Computed values

According to LAK on r2SCAN geometries, a Zn atom (bonded to 4 O; to 5 O without the defect; 2.50 Å from the defect) at an O vacancy (charge +2; the missing O was bonded to 2 In and 2 Zn; nearest metals Zn at 2.1 Å, In at 2.4 Å, Zn at 2.5 Å, In at 2.7 Å and In at 3.2 Å) in amorphous In-Zn-O with In:Zn = 2:1 (remark: such values missed their lab check; a learned potential made the glass) has a C_Q(⁶⁷Zn) of -18.3 MHz.